With r2SCAN+D3(BJ), we obtain for delafossite YCuO2 (R-3m) (+2% uniaxial deformation along [11-20]) an E_strained − E_unstrained of 2.832 meV atom⁻¹ and a stress along the uniaxial loading direction (positive for tension) of 2.979 GPa.

Calculations on ordered Mg0.75Cd0.25S (P-43m) (-2.25% [001] uniaxial strain, lateral dimensions fixed) with r2SCAN yield an E_strained − E_unstrained of 2.997 meV atom⁻¹ and a stress along the uniaxial loading direction (positive for tension) of -1.718 GPa.

Calculations on monoclinic gallium oxide (-3% equibiaxial strain in (001)) with PBEsol yield an E_strained − E_unstrained of 19.10 meV atom⁻¹ and a mean in-plane stress (negative in compression) of -8.954 GPa.

With PBEsol, we obtain for ordered GaP0.5As0.5 (P3m1) (+1.12% [11-20]/[1-100] shear strain) an E_strained − E_unstrained of 0.405 meV atom⁻¹ and a τ of 0.542 GPa.

Calculations on YSc2InN (P4/mmm) (+1.5% uniaxial strain along [110], other dimensions held) with PET-OMAD-S (machine-learned potential) yield an E_strained − E_unstrained of 2.800 meV atom⁻¹ and a stress along the uniaxial loading direction (positive for tension) of 3.169 GPa.

With HSE06, we obtain for alpha′-Ag3In (Pm-3m) (+1% uniaxial strain along [111]) (remark: doubtful: the k-mesh, or the interpolation on it, may be too coarse) an E_strained − E_unstrained of 0.729 meV atom⁻¹ and a stress along the uniaxial loading direction (positive for tension) of 1.228 GPa.

With r2SCAN+D3(BJ), we obtain for InAlGa2TeSe3 (Cm) (+1.6% equibiaxial strain in (100)) an E_strained − E_unstrained of 4.200 meV atom⁻¹ and a mean in-plane stress (negative in compression) of 1.489 GPa.

Calculations on wurtzite GaN (P63mc) (+1% biaxial strain in the (11-20) plane) with r2SCAN yield an E_strained − E_unstrained of 2.864 meV atom⁻¹ and a mean in-plane stress (negative in compression) of 4.008 GPa.